First-principles data

Q: What does HSE give for the (010) surface of Ag2NiGaF8 (Cmmm) (7.4 Å film) (remark: doubtful: it includes the strain energy of another functional's geometry)?
A: The surface energy σ is 0.1 J m-2.